Calculated properties

formula	system	method	remark	integrated IR absorption intensity per cell, polarised along the surface normal [km/mol]
a-InGaZnO4 surface at a coverage of 6.9 OH/nm²	band of the bend of OH bonded to Ga (mixed with the bend of OH bonded to two Zn; one mode per cell) at the reacting site before the step O-AlCl2* + H2O → O-AlCl(OH)* + HCl (earlier: AlCl3 monomer binds at O-H and loses Cl as HCl), lateral cell size 1.2 nm²	r2SCAN+rVV10	not checked against measurements; one small patch, and a learned potential made the glass	0.2
α-cristobalite SiO2(101) surface with 4.9 single silanol groups per nm²	band of the O-H stretch of hydrogen-bonded OH bonded to Si (one mode per cell) at the reacting site after the step O-H* + Hf(NEt2)4 → O-Hf(NEt2)3* + HNEt2, lateral cell size 1.6 nm²	rev-vdW-DF2	not checked against measurements; the product may have lower forms	630